copper impurity at the Σ5 (210)[001] symmetric tilt boundary in fcc iridium, substitutional (Ir replaced), solute loading 1.21 atoms per nm² by r2SCAN + Landauer transport (remark: this method missed its lab check on pure metals' clean boundaries; may not be converged) -> added area-specific resistance vs. the undoped boundary 0.118 fΩ m², resistance–area product (RA) 0.574 fΩ m², ⟨R⟩, average electron reflection probability 54.1 %, Landauer conductance per unit cross-sectional area 0.9422 ×10¹⁵ S/m²